Computed values

Task: estimate the r2SCAN+rVV10 result for the band of the rock of CH3 bonded to Si (the highest in wavenumber of 3 such; 3 modes per cell) at the reacting site before the step O-SiMe3* + AlCl3 → O-AlCl2* + SiMe3Cl (earlier: SiMe3(NMe2) binds at O-H and loses NMe2 as HNMe2) on α-cristobalite SiO2(101) surface with 4.9 single silanol groups per nm² (1.6 nm² supercell) (remark: such values missed their lab check in r2SCAN+rVV10).
Answer: lowest harmonic frequency in the band 852 cm⁻¹, harmonic frequency ω of the band's highest-frequency mode 874 cm⁻¹, ω_harm for an E-field along the surface normal 874 cm⁻¹ and IR frequency in the harmonic approximation, with the E-field along the surface 856 cm⁻¹

Q: What does r2SCAN on HSE06 geometries give for the Ta_Hf-Zr_Hf associate in monoclinic HfO2 (charge 0, spin 1/2, about C1 symmetry, nucleus: Zr with 7 O at 2.04 to 2.28 Å, part of the defect, 3.4 Å from the atom with the most spin) (remark: hardly checked against measurements for such a metal; the isotropic part is numerically unsure by about 3 MHz; the isotropic part lacks core polarization; in a test radical the isotropic part was over 25% off the all-electron value)?
A: The ⁹¹Zr isotropic hyperfine coupling constant is 6.57 MHz.